First-principles data

## gas-phase ion-pair formation e⁻ + GaH3(thf) → GaH2(thf)⁺ + H⁻ + e⁻, thf: tetrahydrofuran
r²SCAN-D4//ωB97X-D3(BJ) results
remark: not checked against measurements
minimum energy thermochemically required for the reaction at 0 K: 8.08 eV

## SiCl2I⁺ + F + 2e⁻ channel in electron ionization of gaseous SiFCl2I
CCSD(T)//ωB97X-D3(BJ) results
remark: not checked against measurements
minimum energy thermochemically required for the reaction at 0 K: 14.07 eV

## the gas-phase dissociative ionization e⁻ + Mo(CO)2(PMe3) → Mo(CO)2 + PMe3⁺ + 2 e⁻
r²SCAN-D4//ωB97X-D3(BJ) results
remark: not checked against measurements; a ground state's spin is unsure
minimum energy thermochemically required for the reaction at 0 K: 10.01 eV

## CHCl⁺ + Br + 2e⁻ channel in electron ionization of gaseous CHClBr
PBE0-D3(BJ)//ωB97X-D3(BJ) results
remark: not checked against measurements
minimum energy thermochemically required for the reaction at 0 K: 12.25 eV

## gas-phase dissociative ionization e⁻ + InMe2(OH) → InMe2⁺ + OH + 2 e⁻
ωB97M-V//ωB97X-D3(BJ) results
remark: not checked against measurements
minimum energy thermochemically required for the reaction at 0 K: 9.81 eV

## RuI(CO)⁺ + I + 2e⁻ channel in electron ionization of gaseous RuI2(CO)
B2GP-PLYP-D3(BJ)//ωB97X-D3(BJ) results
remark: not checked against measurements; includes a large, rough spin-orbit shift
minimum energy thermochemically required for the reaction at 0 K: 10.60 eV

## gas-phase dissociative ionization e⁻ + Al(NEt2) → Al⁺ + NEt2 + 2 e⁻
r²SCAN-D4//ωB97X-D3(BJ) results
remark: not checked against measurements
minimum energy thermochemically required for the reaction at 0 K: 9.64 eV

## the gas-phase dissociative ionization e⁻ + MoCl2Br3 → MoCl2Br2⁺ + Br + 2 e⁻
ωB97M-V//ωB97X-D3(BJ) results
remark: not checked against measurements
minimum energy thermochemically required for the reaction at 0 K: 9.76 eV